orthorhombic TiPdAs (space group Pnma); DFT-r2SCAN; average QTAIM atomic volume of Ti 10.9 Å^3; average QTAIM atomic volume of Pd 17.2 Å^3; average QTAIM atomic volume of As 19.0 Å^3
rhombohedral NiPt2Au (space group R-3m); DFT-r2SCAN; spectral reflectance R(λ) at 450 nm 59 %; spectral reflectance R(λ) at 550 nm 66 %; spectral reflectance R(λ) at 633 nm 69 %; spectral reflectance R(λ) at 650 nm 70 %